With r2SCAN+D3(BJ)-ATM, we obtain for CuAg2Al3S6 (#5) a mean electronic dielectric constant ε_∞ of 5.528 and a n_avg (long-wavelength limit, mean over directions) of 2.351. Calculations on MgLu2O4 (#74) with PBEsol yield a Debye temperature from elastic constants of 363.5 K. With HSE06, we obtain for diamond (C) a theoretical energy gap of 5.34 eV. When C (Fd-3m) is measured, the band gap is 5.5 eV (diamond, 300 K). With PET-OMAD-S (machine-learned potential), we obtain for orthorhombic InS (Pnnm) a G_H of 20.26 GPa, a modulus of elasticity (Hill average) of 50.19 GPa, a Poisson's ratio (Voigt–Reuss–Hill average) of 0.238, a longitudinal sound speed in the polycrystalline material of 3.340 km/s, an isotropic aggregate V_S of 1.957 km/s and a Debye temperature from elastic constants of 227.0 K. With SevenNet-0 (machine-learned potential), we obtain for Ba3B2Sn3O12 (#189) a G_H of 45.03 GPa, a modulus of elasticity (Hill average) of 120.4 GPa, a c11 of 194.0 GPa, a c12 of 88.13 GPa, a c13 of 83.75 GPa and a c33 of 204.6 GPa. Calculations on Mg4ZnSe5 (R3m) with PET-MAD-S 1.6 (machine-learned potential) yield a min. optical phonon freq. at Γ (imag. as negative) of 33.54 cm^-1. Calculations on delafossite YCuO2 (#166) (+2% (11-20) biaxial strain) with WC yield an average volume per atom of 15.5 Å³ per atom. With HISS, we obtain for Ca3Al2Te6 (#146) a theoretical minimum direct band gap of 1.736 eV.